Simulation summary

With r2SCAN, we obtain for the Sn_Si–v_O pair in alpha-quartz SiO2 (P3221) (q = +2) an atoms-in-molecules (AIM) charge of one oxygen atom 2.4 Å from the defect's center of -1.36 e, an atoms-in-molecules (AIM) charge of one oxygen atom 2.7 Å from the defect's center of -1.60 e, a q_Bader(O) for one atom 2.9 Å from the defect center (lower of 2 distinct values at this distance) of -1.60 e, a Bader charge of one O atom 2.9 Å from the defect center (higher value of the 2 types at that distance) of -1.41 e, an atoms-in-molecules (AIM) charge of one silicon atom 2.9 Å from the defect's center of 3.21 e and an atoms-in-molecules (AIM) charge of one oxygen atom 3.0 Å from the defect's center of -1.61 e.